Computed values

CoSi2 (space group Fm-3m), Os in solid solution, element-rich limits at μi = μi(pure element) or where a vacancy formation energy reaches zero, other compounds neglected
functional: r2SCAN meta-GGA
remark: this method missed its lab check; this route is in doubt
equilibrium Ea for Co-vacancy-assisted diffusion from the ground-state site, Co-rich: 5.02 eV
Si-rich equilibrium activation enthalpy of diffusion via V_Co, with its most stable site as the zero of energy: 2.92 eV